According to a mean-field microkinetic model on optB88-vdW//rev-vdW-DF2 (worse than guessing on published processes), Ir thermal ALD (Ir(EtCp)(CHD)/purge/H2/purge) on Ir(211) (doses: 10 Pa for 2 s then 100 Pa for 10 s, with 5 s purges, chd: 1,3-cyclohexadiene) (remark: this model missed its lab check; every site acts as a step edge in the model; the precursor already loosens a ligand as it lands; the model has no sink for the precursor's carbon, so any that stays limits growth; near this end, growth that counts as self-limited may still rise with the dose) has a T_min of the ALD window (scan range 50–400 °C) of 225 °C.
According to r2SCAN molecular dynamics, the recoil ejection of HfCl from the surface of initially clean a-HfO2 carrying 0.8 HCl per square nanometre (single 25.37 eV recoil event, entire HfCl fragment knocked perpendicularly away from the surface, initially held by 5 Hf–O bonds with its Hf atom 2.21 Å lower than the highest atom, lateral cell area 1.19 nm², 0 K) (remark: may be off, as the trajectory didn't conserve energy well; a learned potential made the glass) has a polar ejection angle θ of HfClO2 at the moment of escape of 49 deg, a parallel kinetic energy E∥ of HfClO2 on clearing the surface of 1.28 eV, a rotation-vibration kinetic energy of the HfClO2 fragment as it breaks free of the surface of 0.84 eV, a substrate kinetic energy as HfClO2 escapes from the surface of 4.81 eV and a largest substrate-atom displacement u_max at the instant the emitted HfClO2 gets clear of 2.36 Å.